First-principles data

formula	space group	functional	remark	energy of formation [eV/atom]
cubic KB<sub>3</sub>H<sub>3</sub>	Fm-3m	PBE+D3(BJ)	doubtful: it includes the strain energy of another functional's geometry	-0.3
orthorhombic ordered Ta<sub>0.5</sub>Nb<sub>0.5</sub>Sb	Imm2	DFT-PBE	doubtful: it includes the strain energy of another functional's geometry	-0.1
orthorhombic ZrHf<sub>2</sub>GeO<sub>8</sub>	Pmm2	DFT-PBEsol	-	-3.0
delafossite CuInO2	R-3m	DFT-r2SCAN	-	-1.3
trigonal Ga<sub>2</sub>AlN<sub>2</sub>As	P3m1	DFT-r2SCAN	doubtful: it includes the strain energy of another functional's geometry	-0.5
Al2InGaO6	R3	DFT-r2SCAN	-	-2.6
hexagonal ordered AlSe<sub>0.5</sub>S<sub>0.5</sub>	P6<sub>3</sub>mc	PBE+D3	doubtful: it includes the strain energy of another functional's geometry	-0.8
Ta3Sb	Pm-3n	DFT-r2SCAN	-	-0.2